the study of adsorption in HSE06+D4 (starting from r²SCAN+rVV10's structures) run on (0001) Cu2MgSn3S8 surface (R-3m, rhombohedral), slab: large finished: HSE06-D4 adsorption energy of CO = -0.65 eV